Simulation summary

gaseous tetrahydrofuran (THF), C atom (bonded to 2 H, O and C; one of 2 alike), isolated molecule
functional: r2SCAN ΔSCF on r2SCAN+rVV10 geometries
core-level C 1s binding energy (from the vacuum level, calibrated to one measured line): 291.92 eV
core-level C 1s binding-energy shift (relative to C bonded to 4 H in gaseous CH4): 1.08 eV
initial-state part of the C 1s shift (relative to C bonded to 4 H in gaseous CH4): 1.69 eV
final-state (screening) part of the C 1s shift (relative to C bonded to 4 H in gaseous CH4): -0.61 eV

dried a-SiO<sub>2</sub> with strained, exposed Si atoms and 1.4 free OH groups per nm², C atom (in CO; bonded to O, and to O and Si of the surface) of reacted CO (inserted into a surface Si-O bond), coverage 0.69 per nm²
functional: HSE06 ΔSCF on r2SCAN+rVV10 geometries
remark: its lab check passed, but had no case like this; one small patch, and a learned potential made the glass; the surface is metastable, as it has a lower form; other products may be lower; less sure, as electrons probably drifted into a level that the hole pulls down
core-level C 1s binding energy (from the vacuum level of the adsorbate-free surface, calibrated to one measured line): 294.72 eV

adsorbate-free Cu(111), C atom (in CH3; bonded to 3 H, and to 3 Cu of the surface) of reacted (3-dimethylaminopropyl)dimethylindium (split into C6H15InN (on Cu) and CH3 (on Cu)), coverage 1.14 per nm²
functional: RPBE ΔSCF on r2SCAN+rVV10 geometries
remark: its lab check passed, but had no case like this; other products may be lower
core-level C 1s binding energy (from the Fermi level, calibrated to one measured line): 283.81 eV

bare Ir(111), C atom (bonded to 3 H and C) of intact adsorbed acetic acid, coverage 0.98 per nm²
functional: r2SCAN ΔSCF on r2SCAN+rVV10 geometries
remark: the hole is probably overscreened in this small cell; a charge-transfer final state, so the main line may lie higher
core-level C 1s binding energy (from the Fermi level, calibrated to one measured line): 285.71 eV

clean amorphous InGaZnO<sub>4</sub>, C atom (bonded to 2 H, C and In; one of 2 alike) of intact adsorbed InEt3, coverage 0.86 per nm²
functional: r2SCAN ΔSCF on r2SCAN+rVV10 geometries
remark: its lab check passed, but had no case like this; one small patch, and a learned potential made the glass; at best metastable, as a reacted form is lower
core-level C 1s binding energy (from the vacuum level of the adsorbate-free surface, calibrated to one measured line): 289.16 eV

bare, unpassivated (110) RuAl, C atom (bonded to 3 H and O; C-O 1.40 Å) of intact adsorbed Ti(OMe)4, coverage 1.00 per nm²
functional: RPBE ΔSCF on r2SCAN+rVV10 geometries
remark: its lab check passed, but had no case like this
core-level C 1s binding energy (from the Fermi level, calibrated to one measured line): 285.79 eV

(-111)-oriented monoclinic ZrO<sub>2</sub> after surface hydroxylation (4.5 × 10¹⁴ OH/cm² in bridging sites), C atom (in C9H24HfN3; bonded to 2 H, N and C; one of 3 alike) of the adsorbed product of the step O-H* + Hf(NEtMe)4 → O-Hf(NEtMe)3* + HNEtMe, coverage 0.75 per nm²
functional: HSE06 ΔSCF on r2SCAN+rVV10 geometries
remark: its lab check passed, but had no case like this; the product may have lower forms
core-level C 1s binding energy (from the vacuum level of the adsorbate-free surface, calibrated to one measured line): 290.19 eV

bare W(110), C atom (bonded to 3 H and C; C-C 1.51 Å) of intact adsorbed acetone, coverage 0.88 per nm²
functional: RPBE ΔSCF on r2SCAN+rVV10 geometries
remark: its lab check passed, but had no case like this
core-level C 1s binding energy (from the Fermi level, calibrated to one measured line): 284.52 eV

Ru(0001)-(2×2) with 0.25 ML of O in hcp sites, C atom (bonded to 3 H and N; C-N 1.45 Å; one of 3 alike) of intact adsorbed Al(NMe2)3, coverage 0.99 per nm²
functional: RPBE ΔSCF on r2SCAN+rVV10 geometries
remark: its lab check passed, but had no case like this
core-level C 1s binding energy (from the Fermi level, calibrated to one measured line): 285.33 eV

hydroxylated α-Al2O3(0001), with 15.3 bridging OH per nm², C atom (in C10H24MoN3; bonded to N and 3 C; one of 2 alike) of the adsorbed product of the step O-H* + Mo(NtBu)2(NMe2)2 → O-Mo(NtBu)2(NMe2)* + HNMe2, coverage 0.73 per nm²
functional: PBEsol ΔSCF on r2SCAN+rVV10 geometries
remark: its lab check passed, but had no case like this; the product may have lower forms
core-level C 1s binding energy (from the vacuum level of the adsorbate-free surface, calibrated to one measured line): 290.59 eV

bare Si(100) p(2×2) surface with tilted dimers, C atom (bonded to 3 H and N; one of 2 alike) of intact adsorbed SiMe3(NMe2), coverage 0.85 per nm²
functional: PBEsol ΔSCF on r2SCAN+rVV10 geometries
remark: its lab check passed, but had no case like this
core-level C 1s binding energy (from the vacuum level of the adsorbate-free surface, calibrated to one measured line): 291.01 eV

adsorbate-free Al(111), C atom (bonded to O, and to Al of the surface) of intact adsorbed CO, coverage 0.91 per nm²
functional: PBEsol ΔSCF on r2SCAN+rVV10 geometries
remark: its lab check passed, but had no case like this
core-level C 1s binding energy (from the Fermi level, calibrated to one measured line): 285.84 eV

clean C54 TiSi<sub>2</sub>(001) surface, C atom (bonded to 3 H and Al, and to Ti of the surface; one of 3 alike) of intact adsorbed AlMe3, coverage 0.64 per nm²
functional: PBEsol ΔSCF on r2SCAN+rVV10 geometries
remark: its lab check passed, but had no case like this; the thin slab distorts; the surface is metastable, as it has a lower form; a bond of the surface opens
core-level C 1s binding energy (from the Fermi level, calibrated to one measured line): 284.16 eV

bare Co(0001), C atom (in C5MoO5; bonded to O and Mo, and to Co of the surface) of reacted Mo(CO)6 (split into C5MoO5 (on Co) and CO (on Co)), coverage 1.19 per nm²
functional: RPBE ΔSCF on r2SCAN+rVV10 geometries
remark: its lab check passed, but had no case like this; other products may be lower
core-level C 1s binding energy (from the Fermi level, calibrated to one measured line): 285.48 eV

half-monolayer (2×1) phase of O in triply coordinated sites on Mo(110), C atom (in C4H10AlO; bonded to H, O and 2 C) of reacted AlMe2(OiPr) (split into C4H10AlO (on Mo and O) and CH3 (on Mo)), coverage 0.89 per nm²
functional: RPBE ΔSCF on r2SCAN+rVV10 geometries
remark: its lab check passed, but had no case like this; other products may be lower
core-level C 1s binding energy (from the Fermi level, calibrated to one measured line): 286.41 eV

gaseous tris(dimethylamino)phosphine (P(NMe2)3), C atom (bonded to 3 H and N; one of 6 alike), isolated molecule
functional: RPBE ΔSCF on r2SCAN+rVV10 geometries
core-level C 1s binding energy (from the vacuum level, calibrated to one measured line): 290.92 eV
core-level C 1s binding-energy shift (relative to C bonded to 4 H in gaseous CH4): 0.08 eV

bare, unpassivated (110) NiAl, C atom (bonded to O and 2 C, and to Ni of the surface) of intact adsorbed acetone, coverage 1.08 per nm²
functional: RPBE ΔSCF on r2SCAN+rVV10 geometries
remark: its lab check passed, but had no case like this
core-level C 1s binding energy (from the Fermi level, calibrated to one measured line): 284.87 eV

monoclinic HfO<sub>2</sub>(-111) hydroxylated to 2.3 bridged and 2.3 terminal OH groups/nm², C atom (bonded to H and 2 O) of intact adsorbed HCOOH, coverage 0.76 per nm²
functional: HSE06 ΔSCF on r2SCAN+rVV10 geometries
remark: its lab check passed, but had no case like this; at best metastable, as a reacted form is lower; less sure, as electrons probably drifted into a level that the hole pulls down
core-level C 1s binding energy (from the vacuum level of the adsorbate-free surface, calibrated to one measured line): 294.84 eV

bare CoSi2(111), ending in a Si-Co-Si trilayer, C atom (bonded to 2 O and C, and to Si of the surface) of intact adsorbed CF3COOH, coverage 0.91 per nm²
functional: PBEsol ΔSCF on r2SCAN+rVV10 geometries
remark: its lab check passed, but had no case like this; at best metastable, as a reacted form is lower
core-level C 1s binding energy (from the Fermi level, calibrated to one measured line): 287.26 eV

uncovered, distorted (100) face of TaN in its cubic phase, C atom (in C2H3O; bonded to 3 H and C) of reacted acetic acid (split into C2H3O (on Ta) and OH (on Ta)), coverage 0.65 per nm²
functional: r2SCAN ΔSCF on r2SCAN+rVV10 geometries
remark: its lab check passed, but had no case like this; the thin slab distorts; the surface is metastable, as it has a lower form; the slab is probably too thin, so it may be 0.4 eV off; other products may be lower
core-level C 1s binding energy (from the Fermi level, calibrated to one measured line): 285.02 eV

clean NiSi(010) surface (indexed in Pnma with b as the shortest axis), C atom (in CH3S; bonded to 3 H and S) of reacted MeSH (split into CH3S (on Si) and H (on Si)), coverage 0.89 per nm²
functional: r2SCAN ΔSCF on r2SCAN+rVV10 geometries
remark: its lab check passed, but had no case like this; the thin slab distorts; the surface is metastable, as it has a lower form; other products may be lower
core-level C 1s binding energy (from the Fermi level, calibrated to one measured line): 284.94 eV

gaseous N,N'-diisopropylformamidine (HiPr-fmd), C atom (bonded to H, N and 2 C; C-N 1.45 Å, C-C 1.52 to 1.53 Å), isolated molecule
functional: RPBE ΔSCF on r2SCAN+rVV10 geometries
core-level C 1s binding energy (from the vacuum level, calibrated to one measured line): 290.84 eV
core-level C 1s binding-energy shift (relative to C bonded to 4 H in gaseous CH4): 0.00 eV

β-Si3N4(0001) with 6.0 NH2 and 6.0 NH per nm², C atom (in C6H18HfN3; bonded to 3 H and C; one of 2 alike) of the adsorbed product of the step N-Hf(NEtMe)3* + NH3 → N-Hf(NH2)(NEtMe)2* + HNEtMe (earlier: Hf(NEtMe)4 binds at N-H and loses NEtMe as HNEtMe), coverage 0.67 per nm²
functional: HSE06 ΔSCF on r2SCAN+rVV10 geometries
remark: its lab check passed, but had no case like this; the product may have lower forms
core-level C 1s binding energy (from the vacuum level of the adsorbate-free surface, calibrated to one measured line): 288.51 eV

gaseous acetylacetone (enol) (Hacac), C atom (bonded to 3 H and C; C-C 1.50 Å), isolated molecule
functional: PBEsol ΔSCF on r2SCAN+rVV10 geometries
core-level C 1s binding energy (from the vacuum level, calibrated to one measured line): 290.88 eV
core-level C 1s binding-energy shift (relative to C bonded to 4 H in gaseous CH4): 0.04 eV